Compound  Space group  Case  Method  Remark  Result
BaSrSi4  I-4m2  -  PET-OMAD-S (machine-learned potential)  -  heat of formation -0.4 eV/atom
CoNiGeSi  P21/m  (010) surface, 4.9 Å film  DFT (LDA)  -  work function φ 4.7 eV
zinc blende SiGe  F-43m  -  GFN1-xTB (tight binding)  -  V/N 23 A^3/atom
B2 TiRu  -  (110) face, d<sub>slab</sub> = 8.6 Å  DFT-PBEsol  -  mean nearest-neighbour distance 2.578 Å; film thickness t from the outermost nuclear positions 6.468 Å; min. internuclear distance 2.517 Å
hexagonal MoNbS<sub>2</sub>Se<sub>2</sub>  P-6m2  neutral Se-on-S antisite (SeS), 24-atom supercell  GFN1-xTB (tight binding)  -  DOS within ~0.4 eV of E<sub>F</sub> 0.514 states/eV per atom
Ge2C3  R3m  sheet, 1 layer  rev-vdW-DF2  doubtful  work function φ 4.6 eV
hexagonal Na3Sb  P63/mmc  (10-10) surface, 13.9 Å film  WC  doubtful: it includes the strain energy of another functional's geometry  E<sub>surf</sub> 0.7 J/m^2
cubic LiBeIrCu  F-43m  -  DFT (LDA)  -  DOS within ~0.4 eV of E<sub>F</sub> 0.251 states/eV per atom
rhombohedral RbSmTe<sub>2</sub>  R-3m  -  WC  -  DOS within ~0.2 eV of E<sub>F</sub> 2.081 states/eV per atom; average Fermi velocity 0.704 10⁵ m/s; electron spin polarization in an energy window around E<sub>F</sub> 94.72 %; largest atomic spin magnetic moment 5.422 μ_B
orthorhombic CaZn<sub>4</sub>Cu  Cmmm  -  MACE-MPA-0 (machine-learned potential)  -  transverse acoustic velocity v<sub>T</sub> in polycrystalline form 2.407 km/s; θ<sub>D</sub> from the mean sound velocity 308.5 K
trigonal MnHgSeTe  P3m1  (11-20) face, d<sub>slab</sub> = 4.4 Å  DFT (LDA)  not the ground state  calculated VBM–CBM gap 0.7 eV
trigonal MgAl<sub>2</sub>Si<sub>2</sub>  P-3m1  (11-20) face, d<sub>slab</sub> = 8.1 Å  DFT (LDA)  doubtful: it includes the strain energy of another functional's geometry  E<sub>surf</sub> 1.0 J/m^2
trigonal InGaNAs  P3m1  (11-20) face, d<sub>slab</sub> = 3.7 Å  DFT-PBEsol  -  calculated direct gap E<sub>g</sub>,dir 1.830 eV
chalcopyrite CuGaS<sub>2</sub>  I-42d  (110) face, d<sub>slab</sub> = 7.6 Å  DFT-PBE  -  mean nearest-neighbour distance 2.266 Å; film thickness t from the outermost nuclear positions 6.366 Å; min. internuclear distance 2.218 Å
orthorhombic TaNbO<sub>5</sub>  Pmc2<sub>1</sub>  N-on-O substitution (NO) (site 1 of 5), dopant: N, 10%  DFT-PBE  -  net magnetic moment of the simulation cell (spin only) 1 μ_B; largest atomic spin magnetic moment 0.617 μ_B
Ga3AlP3Sb  Cm  -  DFT-PBE  -  V/N 23 A^3/atom